| Crystal | Case | Theory | Remark | E<sub>f</sub>(vacancy) (vs. O<sub>2</sub> at 0 K, uncorrected) [eV] |
|---|---|---|---|---|
| a shorted capacitor of polar (Pca21) Hf0.5Zr0.5O2 (111) between Pt(111) electrodes | 6 cation planes thick, ordered alloy, fcc Pt strained to fit the film, abrupt single-domain model, polarization counted from cubic fluorite, polarized from bottom to top, with one O vacancy just above cation plane 1 from the bottom (by its place in the cubic fluorite), on a site that is threefold in the bulk, one per 45 Å², neutral cell | PBEsol on r2SCAN+rVV10 geometries | not checked against measurements; an electrode reconstructed; the vacancy moved to another sort of site, and these values are for that one; includes a slide or shear of the stack | 2.33 |